Calculated properties

compound & case & method & lowest Wiberg bond order from Ge to the ligand's phenolic O & highest Wiberg bond order from Ge to the ligand's phenolic O & Ge–OH2 Wiberg bond index \\
\hline
[Ge(C$_6$H$_4$O$_2$)$_2$(H$_2$O)$_2$] dissolved in water & octahedral, singlet, ligand bound by 4 phenolic O; ligand, in any protonation state: catecholate & ωB97M-V/SMD//B3LYP-D4 with no outer waters & 0.59 & 0.62 & 0.34 \\